Computed values

crystal  functional  remark  result
one silicon atom on suspended defect-free monolayer 1H-WS2  HSE06-D3(BJ) on r2SCAN+rVV10 geometries  r2SCAN+rVV10 missed the one such barrier measured; bonds of the sheet break open; partly strain, at r2SCAN+rVV10's lattice constant  saddle-point energy for passage through the sheet relative to the isolated atom 1.45 eV
one Ca atom on free-standing monolayer 1T-HfS2 with one S vacancy in the upper face  RPBE on r2SCAN+rVV10 geometries  the same calculation in r2SCAN+rVV10 missed its lab check  saddle-point energy for permeation relative to the free atom 0.02 eV; transition-state energy for passing through the sheet, relative to an adatom on the pristine sheet 3.00 eV